Simulation summary

Fe$_{\mathrm{Ga}}$ in D019 Mn$_3$Ga (substitution level 1/6) was studied in AM05 (remark: not the ground state), where its density of states within about 0.4 eV of the Fermi level equals 1.139 states/eV per atom, its spin polarisation near the Fermi level equals -18.11 %, its net spin moment of the cell equals 62.11 μB and its largest spin moment on one atom equals 3.253 μB.